Simulation summary

When LaCuGa (space group No. 44) (cell parameters taken from LaPdGa) is calculated with DFT-r2SCAN, the λ is 0.343 and the mean free path of electrons at 300 K is 5.684 nm.

When MnP-type nickel monogermanide is calculated with DFT-PBEsol, the λ is 0.210 and the mean free path of electrons at 300 K is 13.35 nm.

We ran DFT-r2SCAN on Ru2IrAg (space group No. 47) and found that its λ is 0.581 and its mean free path of electrons at 300 K is 3.845 nm.

We ran DFT-PBEsol on Ti3W (space group No. 71) (remark: doubtful) and found that its λ is 1.300 and its mean free path of electrons at 300 K is 1.477 nm.